LaPtSi2 (Cmcm), axes c < a < b by DFT-r2SCAN => lattice parameter a 4.362 Å, unit cell dimension b 16.914 Å, length of lattice vector c 4.271 Å
AgHf2 (I4/mmm, No. 139) by DFT-r2SCAN => lattice parameter a 3.206 Å, length of lattice vector c 11.940 Å